{"compound": "an extra He atom in amorphous TiN", "system": "in one cell, at the most stable site, with nearby atoms Ti 2.08, N 2.34, N 2.36, Ti 2.40, Ti 2.53 Å away, without zero-point energy", "method": "r2SCAN meta-GGA", "remark": "not checked against measurements; a learned potential made the glass", "lowest solution energy per atom vs. He gas [eV]": 1.16}
{"compound": "excess fluorine atom in a-Ru37Ta37N26", "system": "in one cell, at the most stable site, with nearby atoms Ta 2.21, Ta 2.22, N 2.53, Ta 2.55 Å away, without zero-point energy", "method": "PBEsol on rescaled r²SCAN geometries", "remark": "not checked against measurements; a learned potential made the glass", "solution energy E_sol at the lowest-energy site (per atom, referenced to F2 gas) [eV]": -3.95}
{"compound": "excess argon atom in a-Ru50Ta50", "system": "in one cell, at the most stable site, with nearby atoms Ru 2.44, Ru 2.67, Ta 2.67, Ru 2.75, Ta 2.75, Ta 2.77 Å away, without zero-point energy", "method": "PBEsol on rescaled r²SCAN geometries", "remark": "not checked against measurements; a site's energy may be too low, if the glass itself settled; a most stable site has a host atom moved to another place, and a lower one may have been missed; a learned potential made the glass", "lowest solution energy per atom vs. Ar gas [eV]": 5.96}
{"compound": "excess carbon atom in a-TiN", "system": "no ZPVE, mean of per-cell values", "method": "PBEsol on rescaled r²SCAN geometries", "remark": "not checked against measurements; a site's energy may be too low, if the glass itself settled; a most stable site has a host atom moved to another place, and a lower one may have been missed; a learned potential made the glass", "per-atom solution energy at the ground-state site, relative to diamond [eV]": -0.35}
{"compound": "an extra B atom in amorphous WSi2", "system": "in one cell, at the most stable site, with nearby atoms Si 1.99, Si 2.03, Si 2.04, Si 2.14, W 2.27, W 2.29 Å away, without zero-point energy", "method": "PBEsol on rescaled r²SCAN geometries", "remark": "not checked against measurements; the glass itself settled at a site, which makes this unsure; a learned potential made the glass", "solution energy at the most stable site per atom, relative to α-rhombohedral B [eV]": 0.09}
{"compound": "excess oxygen atom in a-Mo36Si18N46", "system": "in one cell, at the most stable site, with nearby atoms Si 1.65, Mo 2.03, Mo 2.08 Å away, without zero-point energy", "method": "PBEsol on rescaled r²SCAN geometries", "remark": "not checked against measurements; a learned potential made the glass", "solution energy per atom at the most stable site relative to triplet O2 gas [eV]": -2.92}
{"compound": "excess chlorine atom in a-W2N", "system": "single structural model, most stable position, neighboring tungsten atoms at 2.37, 2.46, 2.60 and 2.69 Å, no zero-point correction", "method": "PBEsol on rescaled r²SCAN geometries", "remark": "not checked against measurements; a most stable site has a host atom moved to another place, and a lower one may have been missed; a learned potential made the glass", "solution energy E_sol at the lowest-energy site (per atom, referenced to Cl2 gas) [eV]": 0.31}
{"compound": "excess carbon atom in a-Ti35Al15N50", "system": "no ZPVE, mean of per-cell values", "method": "RPBE on rescaled r²SCAN geometries", "remark": "not checked against measurements; a most stable site has a host atom moved to another place, and a lower one may have been missed; a site's energy may be too low, if the glass itself settled; the glass itself settled at a site, which makes this unsure; a learned potential made the glass", "per-atom solution energy at the ground-state site, relative to diamond [eV]": -0.39}
{"compound": "excess chlorine atom in a-Ti37Al27C36", "system": "in one cell, at the most stable site, with nearby atoms Al 2.30, Ti 2.41, Ti 2.57, Ti 2.71 Å away, without zero-point energy", "method": "PBEsol on rescaled r²SCAN geometries", "remark": "not checked against measurements; the glass itself settled at a site, which makes this unsure; a most stable site has a host atom moved to another place, and a lower one may have been missed; a learned potential made the glass", "solution energy E_sol at the lowest-energy site (per atom, referenced to Cl2 gas) [eV]": -1.11}
{"compound": "excess oxygen atom in a-WN", "system": "single structural model, most stable position, neighboring tungsten atoms at 2.05, 2.05, 2.15 and 2.21 Å, no zero-point correction", "method": "PBEsol on rescaled r²SCAN geometries", "remark": "not checked against measurements; a learned potential made the glass", "solution energy per atom at the most stable site relative to triplet O2 gas [eV]": -2.64}
{"compound": "excess oxygen atom in a-Ru80P20", "system": "single structural model, most stable position, neighboring ruthenium atoms at 1.92, 2.04, 2.05 and 2.10 Å, no zero-point correction", "method": "RPBE on rescaled r²SCAN geometries", "remark": "not checked against measurements; a most stable site has a host atom moved to another place, and a lower one may have been missed; a learned potential made the glass", "solution energy per atom at the most stable site relative to triplet O2 gas [eV]": -0.19}
{"compound": "excess carbon atom in a-Ti47N33O20", "system": "one supercell, lowest-energy site, neighbors Ti 2.04, Ti 2.11, Ti 2.12, Ti 2.18, Ti 2.21, Ti 2.24 Å, no zero-point energy", "method": "PBEsol on rescaled r²SCAN geometries", "remark": "not checked against measurements; a most stable site has a host atom moved to another place, and a lower one may have been missed; a learned potential made the glass", "per-atom solution energy at the ground-state site, relative to diamond [eV]": -0.79}
{"compound": "excess argon atom in a-WSi2", "system": "in one cell, at the most stable site, with nearby atoms W 2.51, Si 2.82, Si 2.87 Å away, without zero-point energy", "method": "r2SCAN meta-GGA", "remark": "not checked against measurements; a site's energy may be too low, if the glass itself settled; a cell of the glass isn't fully settled; a most stable site has a host atom moved to another place, and a lower one may have been missed; a learned potential made the glass", "lowest solution energy per atom vs. Ar gas [eV]": 5.02}